First-principles data

CoSi in P213, free-standing 0.88 nm thick (100) film, 16 atomic layers, both faces Co/Si-terminated and cut 0.87 Å above the next Co/Si layer / DFT (r2SCAN) (remark: magnetic here, unlike the bulk, perhaps spuriously) / relaxed interlayer spacing d_1,2 (layers numbered from the top, negative as they have exchanged places): -0.031 Å / relaxed interlayer distance between layers 2 and 3 from the top: 0.603 Å / relaxed interlayer distance between layers 3 and 4 from the top: 0.289 Å